Computed values

- Rh2PdIn4 (space group I4/mmm): DFT (r2SCAN) ε_2^inter(0.5 eV) 47, ε_2^inter(0.75 eV) 29, ε_2^inter(1 eV) 16, ε_2^inter(1.25 eV) 8.6, ε_2^inter(1.5 eV) 6.8, ε_2^inter(2 eV) 8.3
- HfZr2Ni4Si4 (space group Immm, no. 71): DFT (r2SCAN) ε_2^inter(0.5 eV) 53, ε_2^inter(0.75 eV) 34, ε_2^inter(1 eV) 30, ε_2^inter(1.25 eV) 29, ε_2^inter(1.5 eV) 28, ε_2^inter(2 eV) 20